YSrBS4 (0 0 1) [P2_1/m, monoclinic], Sr termination above S by r2SCAN -> calculated surface band gap 2.10 eV